Computed values

When (Be, Zr)-codoped w-AlN with Be on 4.17% and Zr on 4.17% of cation sites (σ = 0, monodomain, single SQS configuration, Al<sub>44</sub>Be<sub>2</sub>Zr<sub>2</sub>N<sub>48</sub>) is calculated with DFT-HSE06 (remark: not checked against measurements), the elastic constant C11 is 384 GPa, the elastic constant C12 is 141 GPa, the elastic constant C13 is 116 GPa, the elastic constant C33 is 349 GPa and the elastic constant C44 is 117 GPa. We ran DFT-PBEsol on Pca2₁ HfO<sub>2</sub> with 12.5% Ce on the cation sites ((001) thin film under +2% epitaxial strain, equal biaxial, one Hf<sub>28</sub>Ce<sub>4</sub>O<sub>64</sub> SQS supercell, single-domain, Cartesian 1 along the longest lattice vector of the polar cell, 3 along +P with fluorite as the zero of polarization) (remark: not checked against measurements) and found that its elastic constant C11 is 242 GPa, its elastic constant C22 is 352 GPa, its elastic constant C33 is 335 GPa, its elastic constant C23 is 115 GPa, its elastic constant C13 is 77 GPa and its elastic constant C12 is 83 GPa. When (Sr, Sn)-codoped w-GaN with Sr on 12.5% and Sn on 12.5% of cation sites (σ = 0, monodomain, single SQS configuration, Ga<sub>36</sub>Sr<sub>6</sub>Sn<sub>6</sub>N<sub>48</sub>) is calculated with DFT-HSE06 (remark: not checked against measurements), the elastic constant C11 is 266 GPa, the elastic constant C12 is 115 GPa, the elastic constant C13 is 94 GPa, the elastic constant C33 is 278 GPa and the elastic constant C44 is 72 GPa. When w-AlN:Sc with Sc at 27.1% of cation sites (σ = 0, monodomain, single SQS configuration, Al<sub>35</sub>Sc<sub>13</sub>N<sub>48</sub>) is calculated with DFT-HSE06, the elastic constant C11 is 329 GPa, the elastic constant C12 is 147 GPa, the elastic constant C13 is 131 GPa, the elastic constant C33 is 240 GPa and the elastic constant C44 is 106 GPa. When wurtzite Al0.67Sc0.33N with Ca on 4.17% of the cation sites and Si on 4.17% of the cation sites (stress-free, one quasi-random Al28Sc16Si2Ca2N48 cell, single domain) is calculated with r2SCAN+rVV10 (remark: not checked against measurements), the elastic constant C11 is 290 GPa, the elastic constant C12 is 144 GPa, the elastic constant C13 is 132 GPa, the elastic constant C33 is 207 GPa and the elastic constant C44 is 94 GPa. We ran DFT-HSE06 on (Be, Si)-codoped w-AlN with Be on 4.17% and Si on 4.17% of cation sites (σ = 0, monodomain, single SQS configuration, Al<sub>44</sub>Be<sub>2</sub>Si<sub>2</sub>N<sub>48</sub>) (remark: not checked against measurements) and found that its elastic constant C11 is 408 GPa, its elastic constant C12 is 140 GPa, its elastic constant C13 is 109 GPa, its elastic constant C33 is 383 GPa and its elastic constant C44 is 124 GPa. We ran DFT (LDA) on (Mg, Sn)-codoped w-GaN with Mg on 4.17% and Sn on 4.17% of cation sites (σ = 0, monodomain, single SQS configuration, Ga<sub>44</sub>Mg<sub>2</sub>Sn<sub>2</sub>N<sub>48</sub>) (remark: not checked against measurements) and found that its elastic constant C11 is 350 GPa, its elastic constant C12 is 135 GPa, its elastic constant C13 is 100 GPa, its elastic constant C33 is 386 GPa and its elastic constant C44 is 91 GPa. When polar orthorhombic (Pca21) HfO2 with uncompensated vacancies on 3.12% of the O sites ((111) film at +2% biaxial strain, Hf32O62 cell, single domain, axis 1 the long one and 3 along the polarization as counted from fluorite) is calculated with DFT-PBEsol (remark: not checked against measurements), the elastic constant C11 is 323 GPa, the elastic constant C22 is 365 GPa, the elastic constant C33 is 350 GPa, the elastic constant C23 is 111 GPa, the elastic constant C13 is 89 GPa and the elastic constant C12 is 117 GPa. We ran DFT-PBEsol on oxygen-deficient ferroelectric o-phase ZrO<sub>2</sub> (Pca2_1), uncompensated, O-site vacancy fraction 3.12% (single-domain (001)-oriented film, +2% biaxial strain, Zr<sub>32</sub>O<sub>62</sub> supercell, axis 1 along the long axis, axis 3 along the polarization referenced to fluorite) (remark: not checked against measurements) and found that its elastic constant C11 is 271 GPa, its elastic constant C22 is 334 GPa, its elastic constant C33 is 290 GPa, its elastic constant C23 is 98 GPa, its elastic constant C13 is 76 GPa and its elastic constant C12 is 90 GPa. We ran DFT-r2SCAN on wz-AlN with Si and compensating vacancies on 6.25% and 2.08% of the cation lattice sites, respectively ((0001)-oriented film at 0% biaxial strain, single Al<sub>44</sub>Si<sub>3</sub>N<sub>48</sub> special quasirandom structure, monodomain) (remark: not checked against measurements) and found that its elastic constant C11 is 396 GPa, its elastic constant C12 is 133 GPa, its elastic constant C13 is 102 GPa, its elastic constant C33 is 374 GPa and its elastic constant C44 is 120 GPa. When polar orthorhombic (Pca21) Hf0.5Zr0.5O2 with Nd on 12.5% of the cation sites and compensating vacancies on 3.12% of the O sites (stress-free, one quasi-random Hf14Zr14Nd4O62 cell, single domain, axis 1 the long one and 3 along the polarization as counted from fluorite) is calculated with DFT-PBEsol (remark: not checked against measurements), the elastic constant C11 is 303 GPa, the elastic constant C22 is 351 GPa, the elastic constant C33 is 353 GPa, the elastic constant C23 is 128 GPa, the elastic constant C13 is 111 GPa and the elastic constant C12 is 136 GPa. When HfO<sub>2</sub>:Sr (Pca2₁, 6.25% cation-site substitution, 3.12% of O sites vacant for charge balance) ((111) thin film under 0% epitaxial strain, equal biaxial, one Hf<sub>30</sub>Sr<sub>2</sub>O<sub>62</sub> SQS supercell, single-domain, Cartesian 1 along the longest lattice vector of the polar cell, 3 along +P with fluorite as the zero of polarization) is calculated with r2SCAN+rVV10 (remark: not checked against measurements), the elastic constant C11 is 367 GPa, the elastic constant C22 is 358 GPa, the elastic constant C33 is 364 GPa, the elastic constant C23 is 118 GPa, the elastic constant C13 is 113 GPa and the elastic constant C12 is 140 GPa. We ran r2SCAN+rVV10 on (Li, Ta)-codoped w-AlN with Li on 16.7% and Ta on 16.7% of cation sites (σ = 0, monodomain, single SQS configuration, Al<sub>32</sub>Li<sub>8</sub>Ta<sub>8</sub>N<sub>48</sub>) (remark: not checked against measurements) and found that its elastic constant C11 is 285 GPa, its elastic constant C12 is 138 GPa, its elastic constant C13 is 112 GPa, its elastic constant C33 is 169 GPa and its elastic constant C44 is 103 GPa. When w-GaN:Y with Y at 33.3% of cation sites ((0001)-oriented film at +2% biaxial strain, single Ga<sub>32</sub>Y<sub>16</sub>N<sub>48</sub> special quasirandom structure, monodomain) is calculated with r2SCAN+rVV10 (remark: not checked against measurements), the elastic constant C11 is 222 GPa, the elastic constant C12 is 117 GPa, the elastic constant C13 is 108 GPa, the elastic constant C33 is 203 GPa and the elastic constant C44 is 73 GPa. We ran r2SCAN+rVV10 on w-ZnO:Mg with Mg at 33.3% of cation sites ((0001)-oriented film at +1% biaxial strain, single Zn<sub>32</sub>Mg<sub>16</sub>O<sub>48</sub> special quasirandom structure, monodomain) (remark: not checked against measurements) and found that its elastic constant C11 is 204 GPa, its elastic constant C12 is 120 GPa, its elastic constant C13 is 108 GPa, its elastic constant C33 is 173 GPa and its elastic constant C44 is 46 GPa. We ran r2SCAN+rVV10 on La-doped wurtzite AlN with La on 16.7% of cation sites, filling adjacent (0001) planes one after another (no external stress, supercell composition Al<sub>40</sub>La<sub>8</sub>N<sub>48</sub>, one polar domain) (remark: not checked against measurements) and found that its elastic constant C11 is 285 GPa, its elastic constant C12 is 120 GPa, its elastic constant C13 is 104 GPa, its elastic constant C33 is 282 GPa and its elastic constant C44 is 16 GPa. When Pca2₁ Hf<sub>0.5</sub>Zr<sub>0.5</sub>O<sub>2</sub> ((001) thin film under 0% epitaxial strain, equal biaxial, one Hf<sub>16</sub>Zr<sub>16</sub>O<sub>64</sub> SQS supercell, single-domain, Cartesian 1 along the longest lattice vector of the polar cell, 3 along +P with fluorite as the zero of polarization) is calculated with DFT-PBEsol (remark: not checked against measurements), the elastic constant C11 is 382 GPa, the elastic constant C22 is 388 GPa, the elastic constant C33 is 377 GPa, the elastic constant C23 is 129 GPa, the elastic constant C13 is 116 GPa and the elastic constant C12 is 151 GPa. We ran r2SCAN+rVV10 on wz-AlN with Ge and compensating vacancies on 6.25% and 2.08% of the cation lattice sites, respectively (σ = 0, monodomain, single SQS configuration, Al<sub>44</sub>Ge<sub>3</sub>N<sub>48</sub>) (remark: not checked against measurements) and found that its elastic constant C11 is 388 GPa, its elastic constant C12 is 133 GPa, its elastic constant C13 is 104 GPa, its elastic constant C33 is 367 GPa and its elastic constant C44 is 117 GPa. We ran DFT (LDA) on ZrO<sub>2</sub>:Ca (Pca2₁, 9.38% cation-site substitution, 4.69% of O sites vacant for charge balance) (cell and ions relaxed to zero stress, single Zr<sub>29</sub>Ca<sub>3</sub>O<sub>61</sub> SQS cell, single-domain state, 1 along the long axis, 3 along P measured from the fluorite phase) (remark: not checked against measurements; the polar phase is strongly distorted) and found that its elastic constant C11 is 337 GPa, its elastic constant C22 is 370 GPa, its elastic constant C33 is 366 GPa, its elastic constant C23 is 134 GPa, its elastic constant C13 is 119 GPa and its elastic constant C12 is 137 GPa. We ran r2SCAN+rVV10 on wurtzite GaN with Ca on 12.5% of the cation sites and Ti on 12.5% of the cation sites (stress-free, one quasi-random Ga36Ca6Ti6N48 cell, single domain) (remark: not checked against measurements) and found that its elastic constant C11 is 280 GPa, its elastic constant C12 is 134 GPa, its elastic constant C13 is 109 GPa, its elastic constant C33 is 273 GPa and its elastic constant C44 is 74 GPa. When w-GaN:Sc with Sc at 50% of cation sites (σ = 0, monodomain, single SQS configuration, Ga<sub>24</sub>Sc<sub>24</sub>N<sub>48</sub>) is calculated with DFT-PBEsol (remark: not checked against measurements), the elastic constant C11 is 255 GPa, the elastic constant C12 is 146 GPa, the elastic constant C13 is 126 GPa, the elastic constant C33 is 140 GPa and the elastic constant C44 is 78 GPa. When (Zn, Sn)-codoped w-GaN with Zn on 8.33% and Sn on 8.33% of cation sites (σ = 0, monodomain, single SQS configuration, Ga<sub>40</sub>Zn<sub>4</sub>Sn<sub>4</sub>N<sub>48</sub>) is calculated with DFT-r2SCAN (remark: not checked against measurements), the elastic constant C11 is 337 GPa, the elastic constant C12 is 128 GPa, the elastic constant C13 is 95 GPa, the elastic constant C33 is 361 GPa and the elastic constant C44 is 89 GPa. When Pca2₁ ZrO<sub>2</sub> with 6.25% Ce on the cation sites ((111) thin film under -1% epitaxial strain, equal biaxial, one Zr<sub>30</sub>Ce<sub>2</sub>O<sub>64</sub> SQS supercell, single-domain, Cartesian 1 along the longest lattice vector of the polar cell, 3 along +P with fluorite as the zero of polarization) is calculated with DFT (LDA) (remark: not checked against measurements), the elastic constant C11 is 408 GPa, the elastic constant C22 is 396 GPa, the elastic constant C33 is 371 GPa, the elastic constant C23 is 140 GPa, the elastic constant C13 is 141 GPa and the elastic constant C12 is 178 GPa. When (Sr, Ge)-codoped w-AlN with Sr on 4.17% and Ge on 4.17% of cation sites (σ = 0, monodomain, single SQS configuration, Al<sub>44</sub>Sr<sub>2</sub>Ge<sub>2</sub>N<sub>48</sub>) is calculated with DFT (LDA) (remark: not checked against measurements), the elastic constant C11 is 359 GPa, the elastic constant C12 is 138 GPa, the elastic constant C13 is 112 GPa, the elastic constant C33 is 346 GPa and the elastic constant C44 is 104 GPa.